First-principles data

YRhAu2 (P4/mmm), Hf substituting for Y, 1 in 8 by MACE-MPA-0 (machine-learned potential) → energy of substitution 0.28 eV
rhombohedral ordered Cd0.5Zn1.5SnO4 (R-3m, #166), neutral antisite Zn on the Sn sublattice, 28-atom cell by DFT-HSE06 → calculated energy gap between occupied and unoccupied states 0.573 eV, net spin magnetisation per cell 2 Bohr magnetons, largest local spin magnetic moment μ_spin 0.472 Bohr magnetons
Ca2PtAu (P4/mmm), (110) surface, 7.4 Å film by DFT-r2SCAN → surface energy σ 0.77 J m⁻²
orthorhombic Hf2IrPd (Cmcm, #63), (001) surface, 8.6 Å film by r²SCAN+SOC → work function 4.15 eV
tetragonal Al2Cu2IrNiTi2 (P-4m2, #115), neutral antisite Al on the Ir sublattice, 32-atom cell, from the pure elements by TM (remark: doubtful: it includes the strain energy of another functional's geometry) → E_f 1.66 eV
cubic AlFeNiTi (F-43m, #216), neutral Ti vacancy defect, 32-atom cell by DFT-PBEsol → density of states within about 0.4 eV of the Fermi energy 0.696 states/eV per atom, spin polarization near the Fermi level 2.95 %, net spin magnetisation per cell 1.293 Bohr magnetons, largest local spin magnetic moment μ_spin 0.225 Bohr magnetons
CrB-type tantalum monoboride by DFT-PBEsol → density of states within about 0.2 eV of the Fermi energy 0.219 states/eV per atom
LuScO3 (P63/mmc) by SevenNet-l3i5+D3(BJ) (machine-learned potential) → lowest ω_opt(Γ) (< 0 if imaginary) 60.88 cm^-1
tetragonal magnesium monosulfide (MgS) (P4_2/mnm, #136) by PET-OMat-S (machine-learned potential) → E_form -1.40 eV atom⁻¹; vs observed: MgS (rock salt, Fm-3m): formation enthalpy -346 kJ/mol, or -1.79 eV/atom
tetragonal ordered Cd0.25Hg0.75S (I-42m, #121) by DFT-r2SCAN → unit-cell edge length a 5.926 angstrom, c-axis length 11.84 angstrom
2H-molybdenum(IV) selenide, Y on the Mo site, 1 in 8 by HSE06+D3(BJ) → calculated energy gap between occupied and unoccupied states 0.108 eV, net spin magnetisation per cell 3 Bohr magnetons, largest local spin magnetic moment μ_spin 0.700 Bohr magnetons
LaTaO4 (I41/a), (001) surface, 11.5 Å film by HSEsol → calculated minimum direct band gap 5.953 eV
PtBiSb (P213) by DFT-PBEsol → mean atomic volume 23.9 Å³/atom
MgCdHgS3, (010) film, about 8 Å thick ({100} on the underlying tetragonal axes) by DFT-r2SCAN → IP 6.07 eV
rhombohedral CaGa2Ru (R-3m, #166), Ir on the Ru site, 1 in 8 by DFT-HSE06 → density of states within about 0.4 eV of the Fermi energy 0.375 states/eV per atom
cubic GeInNi (F-43m, #216) by PET-OMat-S (machine-learned potential) → VRH shear modulus G 26.07 GPa, Young's modulus E in the Hill approximation 71.73 GPa, single-crystal elastic constant C11 136.0 GPa, single-crystal elastic constant C12 76.11 GPa, single-crystal elastic constant C44 23.76 GPa, Hill-averaged Poisson ratio 0.376
tetragonal NPdVZr2 (P4/mmm, #123) by BEEF-vdW (remark: doubtful: the cells may be in different spin or electronic states, so their differences needn't come from the stated change) → density of states within about 0.4 eV of the Fermi energy 0.893 states/eV per atom
hexagonal Mg14NiZr (P-6m2, #187), neutral Mg vacancy defect (next to 12 Mg), 32-atom cell by r²SCAN+rVV10+SOC → density of states within about 0.4 eV of the Fermi energy 0.513 states/eV per atom
MgScCrS4 (Imma), Zr substituting for Sc, 1 in 4 by DFT-r2SCAN → unit-cell edge length a 7.392 angstrom, b 7.429 angstrom, c-axis length 10.39 angstrom, doped-site bond distance d_avg, averaged over the 6 nearest neighbours 2.566 angstrom, lattice volume change on a per-atom basis 0.739 %
matlockite-type BaFI (P4/nmm), (100) surface, 11.5 Å film by DFT-PBEsol → avg. NN distance rNN 2.883 angstrom, film thickness t from the outermost nuclear positions 9.635 angstrom, separation of the closest pair of atoms 2.529 angstrom
Ti2Ni2CuAl5 (P4/mbm), (100) surface, 4.3 Å film by DFT-r2SCAN → work function 4.24 eV
triclinic silver(II) trifluoromethanesulfonate (AgC2S2O6F6) (P-1, #2), atomically thin sheet, 2 layers by r²SCAN+D3(BJ) → cleaving energy 0.11 J m⁻²
tetragonal BaFeSi3 (I4mm, #107), neutral Fe vacancy defect, 25-atom cell by DFT-PBEsol → density of states within about 0.4 eV of the Fermi energy 0.585 states/eV per atom
hexagonal AgIn3 (P-6m2, #187) by DFT-PBEsol → mean atomic volume 22.9 Å³/atom